First-principles data

monoclinic HfO2 (No. 14), complex of C replacing O and Ta replacing Hf (C_O–Ta_Hf), charge +2, spin 1/2, on the O site with 3 Hf at a mean 2.08 Å, about C1 symmetry, nucleus: Hf with 7 O at 2.04 to 2.30 Å, 3.07 Å from the atom with the most spin / DD-PBE0 on HSE06 geometries (remark: hardly checked against measurements for such a metal; the isotropic part lacks core polarization) / ¹⁷⁷Hf Fermi contact hyperfine interaction: 13.9 MHz / ¹⁷⁷Hf dipolar HFC A_dip (A∥ = A_iso + 2A_dip): 0.99 MHz